First-principles data

Compound	Space group	Method	Formation energy [eV/atom]
MoHfN2	No. 187	PET-MAD-S 1.6 (machine-learned potential)	-1.02